DFT results

Within GGA-PBEsol, the (010) surface of FeCoB2 [Pmc21] (7.8 Å film) is found to have a work function φ of 4.8 eV.
Within revPBE, a (0001) film of Sb (about 7 Å thick, with As for the outermost Sb) (remark: doubtful) is found to have a work function φ of 4.7 eV.
the HfGe2(001) surface [Cmcm] (thickness t = 3.8 Å) was studied in r²SCAN (remark: doubtful), where its work function φ equals 4.5 eV.
Within WC, the LiCoAs(001) surface [P4/nmm] (thickness t = 12.3 Å) is found to have a work function φ of 2.9 eV.
the cubic SrSi2(001) surface (thickness t = 6.5 Å) was studied in GGA-PBEsol, where its work function φ equals 3.4 eV.
Within SCAN, a neutral vacancy on the tellurium sublattice (VTe) (next to 4 Bi, 1 In and 1 Sb) in a sheet of Bi2InSbTe6 (simulation box of 20 atoms) (remark: doubtful) is found to have a work function φ of 4.6 eV.
the WC-type ZrS(11-20) surface (thickness t = 5.2 Å) was studied in GGA-PBE, where its work function φ equals 3.6 eV.
Within vdW-DF-C09, the ordered TiGe0.5Si1.5(100) surface [C2] (thickness t = 8.5 Å) is found to have a work function φ of 4.2 eV.
The (010) surface of FeNiB2 [P21/m] (4.5 Å film) was studied in GGA-PBEsol (remark: doubtful), where its work function φ equals 5.3 eV.
the Ni3Sn(100) surface [Pmmn] (thickness t = 4.2 Å) was studied in r²SCAN, where its work function φ equals 4.7 eV.
Within LDA, the CSi3(11-20) surface [R3m] (thickness t = 4.9 Å) is found to have a work function φ of 5.2 eV.
the W2MoGe2Si4(100) surface [Fmm2] (thickness t = 9.2 Å) was studied in r²SCAN, where its work function φ equals 4.3 eV.